| Formula | Space group | Functional | Formation energy per atom [eV atom⁻¹] | measured |
|---|---|---|---|---|
| RaPbDyTaO6 | P21/c | r2SCAN | -3.01 | - |
| orthorhombic PdSnS | Pca2$_{1}$, No. 29 | rev-vdW-DF2 | -0.54 | - |
| Sc4OsCl4 | C2/c | r2SCAN+rVV10 | -1.74 | - |
| rhombohedral Sc$_{2}$Al$_{4}$C$_{5}$ | R-3m, No. 166 | r2SCAN | -0.30 | - |
| Sn4WO11 | P21/c | r2SCAN | -1.95 | - |
| tetragonal Mn$_{4}$GaS$_{5}$ | I4/m, No. 87 | r2SCAN | -0.93 | - |
| monoclinic BiAsO$_{3}$ | P2$_{1}$/m, No. 11 | r2SCAN+D4 | -1.35 | - |
| InS | R-3m | r2SCAN | -0.60 | InS (Pnnm): formation enthalpy = -33 kcal/mol (298 K) |
| hexagonal Re$_{6}$RuPt | P-6m2, No. 187 | r2SCAN | -0.15 | - |
| TiNb2MoB4C2 | R3m | PBEsol | -0.67 | - |
| Sc3Ti4Ge2N10 | P-3m1 | r2SCAN | -1.54 | - |
| Tl3Al5As8 | P-4 | r2SCAN+rVV10 | -0.33 | - |